baddeleyite (zirconium dioxide), Si_Zr-Ta_Zr pair, charge 0, spin 1/2, about C1 symmetry, nucleus: O with 3 Zr at 2.07 to 2.17 Å, 2.8 Å from the atom with the most spin
functional: HSE06
remark: this charge is never the stable one
principal ¹⁷O hyperfine value (smallest in size): -24.2 MHz
principal ¹⁷O hyperfine value (middle in size): -24.3 MHz
principal ¹⁷O hyperfine value (largest in size): -32.3 MHz
core-polarization part of the isotropic ¹⁷O hyperfine coupling: 1.53 MHz

IrAl (space group Pm-3m, cubic), Mn_Al
functional: r2SCAN
remark: not checked against measurements; the ideal crystal is unstable in this method
solution energy (against bulk Mn and bulk Al): 0.68 eV

clean CoSi2(111) surface with Si–Co–Si trilayer termination, P atom (bonded to 3 Si and Co of the surface) of reacted PCl3 (split into P (on Co and Si), 2 × Cl (on Si) and Cl (on Co and Si)), coverage 0.91 per nm²
functional: r²SCAN ΔSCF on r²SCAN+rVV10 geometries
remark: its lab check passed, but had no case like this; other products may be lower
core-level P 2p3/2 binding energy (from the Fermi level, calibrated to one measured line): 129.24 eV

4H-silicon carbide, Cl_C-H_i pair, on the quasi-cubic site of C, net spin 0 μB at charge +2 and 1 μB at charge +1
functional: DD-r²SCAN
mass-weighted displacement ΔQ between the charge states (+2/+1): 1.63 amu^½ Å
largest displacement of an atom between the charge states (+2/+1): 0.28 Å